First-principles data

[rev-vdW-DF2] PbSiCSn (P3m1), at 3 GPa: calculated bandgap = 0.0 eV
[PBEsol] tetragonal Mn2FeCo (P4/mmm), -1% [001] uniaxial strain: magnetic moment = 1.7 μ_B/atom